Computed values

compound	symmetry	case	method	m$_{e}$* [m_0]
GaAl$_{2}$As$_{2}$P	No. 8	+1.2% uniaxial strain along [100]	GGA-PBE	0.35